Simulation summary

Task: estimate the rev-vdW-DF2 result for As2S3 (P21/m).
Answer: hole mass (harmonic mean over directions) 0.472 m_e and median energy of the optical transitions 2.354 eV

Q: What does r2SCAN+D4 give for ordered In$_{0.4}$Ga$_{0.6}$P (Imm2) (ε$_{biax}$ = +0.8% in the (100) plane)?
A: The hole mass (harmonic mean over directions) is 0.243 m_e, the energy relative to the unstrained cell is 1.530 meV/atom and the mean in-plane stress, positive in tension is 1.375 GPa.